| Crystal | System | Functional | Remark | Result |
|---|---|---|---|---|
| ZnTe (F-43m) with Br replacing 1.56% of the Te atoms (2.8×10²⁰ cm⁻³) | periodic array of neutral dopants, at the undoped r2SCAN+rVV10 lattice, no spin-orbit coupling | TASK on r2SCAN geometries | not checked against measurements | band velocity at EF normalised to the undoped value after correction for band folding by the dopant array 0.99; spectral weight of the unfolded band at the Fermi surface 97 %; proportion of the band's wavefunction weight on Br sites at E = EF 1.1 %; band weight on replaced host atom (undoped, at FS) 0.7 % |
| cubic SrTiO3 (Pm-3m) with W on 3.7% of the Ti sites (6.2×10²⁰ cm⁻³) | periodic array of neutral dopants, at the undoped r2SCAN lattice, no spin-orbit coupling | r²SCAN | not checked against measurements | band velocity at EF normalised to the undoped value after correction for band folding by the dopant array 1.03; spectral weight of the unfolded band at the Fermi surface 70 %; proportion of the band's wavefunction weight on W sites at E = EF 9.0 %; band weight on replaced host atom (undoped, at FS) 3.6 % |